Calculated properties

| Compound | Space group | Theory | Static dielectric constant |
|---|---|---|---|
| tetragonal Ag6TaNbS8 | P-4m2 | PBEsol | 5 |